Compound  Space group  Case  Functional  Remark  Isotropic hyperfine coupling constant of ¹⁷⁷Hf [MHz]  Dipolar ¹⁷⁷Hf hyperfine coupling constant T (A∥ = a$_{iso}$ + 2T) [MHz]
HfO2  Pca21  Y on Hf's site next to Zr on Hf's site, charge +1, spin 1, about C1 symmetry, nucleus: Hf with 7 O at 2.02 to 2.18 Å, 2.18 Å from the atom with the most spin  DD-PBE0 on HSE06 geometries  the electron may be partly the host's own; the isotropic part lacks core polarization  -14.0  -0.35